DFT results

With HISS, we obtain for rhombohedral BaLaNO (space group R3m, #160) a calculated Eg of 2.30 eV.
Calculations on an isolated sheet of orthorhombic TaGeTe4 (space group Cmc21, #36) (layer count 1) with HSE06+D3(BJ) yield a calculated Eg of 0.00 eV.
Calculations on the (0001) surface of Mg2Sc2Ag3 (space group R-3m) (14.2 Å film) with hybrid DFT (HSE06) yield a calculated Eg of 0.00 eV.
Calculations on hexagonal Hf2ZnC (space group P63/mmc, #194) with hybrid DFT (HSE06) yield a calculated Eg of 0.00 eV.